RbK4CuAs2 (R-3m), on the lattice of RbK4CuSb2 by r²SCAN -> bulk elastic modulus 7 GPa
Be4FeGe (#216) by PBEsol -> formation enthalpy -0.12 eV atom⁻¹
Nb2TiMo (#123), uniaxially strained by +0.5% along [001] by r²SCAN -> average Poisson strain -0.152 %
PdAuAg2Sn6 (#3), uniaxially strained by +1.6% along [100] by r²SCAN -> average Poisson strain -0.649 %
CoNi2Ga (P4/mmm), -3% biaxial strain in the (001) plane by AM05 -> mean atomic volume 10.7 Å³/atom
SrPbHfNbO6 (P4/nmm) by MACE-MPA-0 (machine-learned potential) -> lowest zone-centre optic mode frequency (negative when imaginary) -118.3 cm^-1
CrRu2MgZn (#59), (100) in-plane biaxial strain of +0.75% by HSE06 -> calculated energy gap 0.00 eV
body-centered cubic silver, uniaxially strained by +3.6% along [001] by OFR2 -> density of states N(E) averaged over approximately EF ± 0.2 eV 0.274 states/eV per atom, mean Fermi velocity ⟨vF⟩ 13.93 10⁵ m/s, axial stress under uniaxial loading (tensile positive) -1.364 GPa
niobium pentoxide (#2) by AK13 -> calculated energy gap 3.15 eV; vs lab value: Nb2O5 (phase not stated): band gap 3.49 eV (approximate)
CuZrP2 (P4/nmm), at 6 GPa by MN12-SX -> calculated energy gap 0.00 eV
Ti3Ni3GeSi2 (#44) by LDA (remark: doubtful) -> electron effective mass m* 0.88 mₑ
Ag7Cu (#69) by r²SCAN -> lowest zone-centre optic mode frequency (negative when imaginary) 60.07 cm^-1
HfPdNiGa (#216) by HSE06 (remark: doubtful: it includes the strain energy of another functional's geometry) -> formation enthalpy -0.71 eV atom⁻¹
PbTi3O7 (#11), -3% [100] uniaxial strain, lateral dimensions fixed by PBEsol -> calculated energy gap 1.98 eV
Sr3Pb3N2Bi2 (P-3m1), at 1 GPa by r²SCAN -> volumetric strain -2.728 %
CaSnSb2O8 (#65) by r²SCAN -> calculated minimum direct band gap 1.418 eV